Simulation summary

compound  space group  case  functional  result
hexagonal IrSr  P6_3/mmc  recoil-free γ-ray resonance absorption by iridium-193  r²SCAN  δIS (Ir, rel. to Ir metal) 2.82 mm/s
SrCaGa2  Amm2  -  r²SCAN  modulus of elasticity in shear 21.3 GPa; Young modulus 53.3 GPa; ν 0.25; density 3.83 g/cm³; bulk modulus 34.5 GPa; universal anisotropy factor AU 1.1
monoclinic TeSe2  P2  -  r2SCAN+rVV10  modulus of elasticity in shear 11.5 GPa; Young modulus 29.3 GPa; ν 0.27; density 5.41 g/cm³; bulk modulus 16.4 GPa; universal anisotropy factor AU 5.8
cubic Cr3B7O13F  F-43c  -  r2SCAN+U  largest sphere-integrated spin magnetic moment 3.15 Bohr magnetons; avg. spin splitting (VBM − 1 eV to VBM) 0.001 eV; avg. spin splitting (CBM to CBM + 1 eV) 0.00 eV
orthorhombic MnTiZr  Imma  -  r²SCAN  magnetic moment at the Zr site -0.73 Bohr magnetons; magnetic moment at the Ti site -0.80 Bohr magnetons; magnetic moment at the Mn site 3.29 Bohr magnetons
monoclinic Au2Cu3Pt2  C2/m  -  r²SCAN  incompressibility 183 GPa
monoclinic La4O2Se3  C2/m  -  r²SCAN  plasma energy ħω_p 2.45 eV; vF,rms 3.87 ×10⁵ m/s; λ × ρ0 34.6 ×10⁻¹⁶ Ω m²; minimum plasma frequency 1.03 eV; max. plasma freq. 3.38 eV; ρλ along the most favorable axis 19.9 ×10⁻¹⁶ Ω m²
trigonal Al8Mg3Sr  P3m1  -  r²SCAN  plasma energy ħω_p 5.22 eV; vF,rms 7.12 ×10⁵ m/s; λ × ρ0 13.8 ×10⁻¹⁶ Ω m²; minimum plasma frequency 4.35 eV; max. plasma freq. 5.61 eV; ρλ along the most favorable axis 12.0 ×10⁻¹⁶ Ω m²